Computed values

At the r2SCAN+rVV10 level, monoclinic WRe16OsAs42 [No. 8] shows a mean atomic volume of 16.9 Å^3/atom.